Simulation summary

Q: What does PET-MAD-S 1.6 (machine-learned potential) give for Zr3Ir2RhAl3 (space group P-62m)?
A: The E_f is -0.99 eV atom⁻¹.

Task: estimate the LAK result for MgNbPt2 (space group P4/mmm).
Answer: E_f -0.80 eV atom⁻¹

Task: estimate the DFT-r2SCAN result for Ga3Al4P7 (space group I-4m2).
Answer: E_f -0.65 eV atom⁻¹

Task: estimate the r2SCAN+rVV10 result for La2NiPtSi2 (space group Pc).
Answer: E_f -0.98 eV atom⁻¹

Task: estimate the r2SCAN-L result for Hg3Se2Te (space group P3m1).
Answer: E_f -0.14 eV atom⁻¹

Q: What does LAK give for BaRh2GaAs (space group I4mm) (remark: doubtful: it includes the strain energy of another functional's geometry)?
A: The E_f is -0.85 eV atom⁻¹.

Q: What does DFT-PBEsol give for ZnIn2SiO6 (space group R-3)?
A: The E_f is -1.85 eV atom⁻¹.

Task: estimate the DFT-PBEsol result for Cd2GeSiAs3P (space group P1).
Answer: E_f -0.09 eV atom⁻¹